DFT results

Crystal  Space group  Case  Theory  Result  expt.
NaLuS2  R-3m  -  DFT (PBE)  calculated width of the largest electronic gap close to E_F 2.310 eV; calculated energy separation between the highest filled and lowest empty states 2.310 eV  -
SrCeO3  P3m1  neutral Sr vacancy, under -1.5% of biaxial strain in the (0001) plane (on the ordered crystal's own axes), 45-atom cell  PBE0  calculated width of the largest electronic gap close to E_F 2.232 eV; calculated energy separation between the highest filled and lowest empty states 0.954 eV; total spin moment m_s of the cell 2 μB; largest atomic spin magnetic moment 0.545 μB  -
Zn2SiO4 phase II  -  -  DFT (r2SCAN)  calculated width of the largest electronic gap close to E_F 3.409 eV; calculated energy separation between the highest filled and lowest empty states 3.409 eV  Zn2SiO4 (willemite, R-3): band gap = 5.4 eV
MgCdSTe  R3m  substitutional Ga impurity at the Cd site (GaCd), 1 in 7  DFT (PBEsol)  calculated width of the largest electronic gap close to E_F 0.492 eV; calculated energy separation between the highest filled and lowest empty states 0.000 eV  -
InAlO3  R3m  -  DFT (PBEsol)  calculated width of the largest electronic gap close to E_F 2.177 eV; calculated energy separation between the highest filled and lowest empty states 2.177 eV  -
Sb6SeTe8  Cm  neutral antisite Se on the Te sublattice (SeTe) (site 4 of 5), 30-atom cell  r2SCAN+D3(BJ)  calculated width of the largest electronic gap close to E_F 0.330 eV; calculated energy separation between the highest filled and lowest empty states 0.330 eV  -
InGa3Se3S  P3m1  neutral Se vacancy (site 1 of 3), 32-atom cell  HSE06@PBE  calculated width of the largest electronic gap close to E_F 1.113 eV; calculated energy separation between the highest filled and lowest empty states 1.113 eV  -
Li2TaNbS6  R3  -  HSEsol  calculated width of the largest electronic gap close to E_F 1.663 eV; calculated energy separation between the highest filled and lowest empty states 1.663 eV  -
HfAsI  P3m1  under -1% of biaxial strain in the (0001) plane (on the ordered crystal's own axes)  hybrid DFT (HSE06)  calculated width of the largest electronic gap close to E_F 1.837 eV; calculated energy separation between the highest filled and lowest empty states 1.837 eV  -
SnPtS2Se2  P3m1  neutral antisite Se on the Pt sublattice (SePt), 24-atom cell  DFT-LDA  calculated width of the largest electronic gap close to E_F 0.221 eV; calculated energy separation between the highest filled and lowest empty states 0.221 eV  -
CdMgO2  P3m1  neutral antisite Mg on the Cd sublattice (MgCd), 36-atom cell  DFT (PBEsol)  calculated width of the largest electronic gap close to E_F 0.896 eV; calculated energy separation between the highest filled and lowest empty states 0.896 eV  -
MgZnO2  R3m  substitutional Fe impurity at the Zn site (FeZn), under +3% of biaxial strain in the (0001) plane ({111} on the underlying cubic axes), 1 in 7  hybrid DFT (HSE06)  calculated width of the largest electronic gap close to E_F 1.815 eV; calculated energy separation between the highest filled and lowest empty states 0.743 eV; total spin moment m_s of the cell 4.007 μB; largest atomic spin magnetic moment 3.607 μB  Mg0.5Zn0.5O (alloy): band gap = 4.5 eV (film, metastable solid solution)